Simulation summary

According to HSE06 hybrid DFT, trigonal Li₂CoO₂ (#164) (remark: the magnetic order is undecided) has a magnetic moment of 0.0 μB/atom.